First-principles data

* rhombohedral MgVN2 (10-10) in R-3m, no. 166, 6.7 Å thick film: mBEEF EA 4.49 eV
* monoclinic Ni5O8 (100) in C2/m, no. 12, 4.5 Å thick film: r²SCAN+rVV10 (remark: not the ground state) EA 4.96 eV
* orthorhombic SiC (010) in Amm2, no. 38, 12.6 Å thick film: r²SCAN EA 4.32 eV; vs measured: SiC (4H, P63mc): electron affinity = 3.17 eV
* rhombohedral ScSiSe3 in R-3, no. 148, atomically thin sheet, 1L: HSE06+D3(BJ) EA 4.61 eV
* orthorhombic Cs2TlSb (100) in Imm2, no. 44, 13.8 Å thick film: PBEsol+D3(BJ) EA 1.66 eV
* La2Pd2O5 in P42/m, (110) surface, 9.4 Å film: HISS EA 1.78 eV
* tetragonal ordered Ga0.2Al0.8Sb (100) in I-4m2, no. 119, 6.5 Å thick film: TASK EA 4.54 eV
* 4H-PbI2, atomically thin sheet, 1L: rev-vdW-DF2 EA 3.98 eV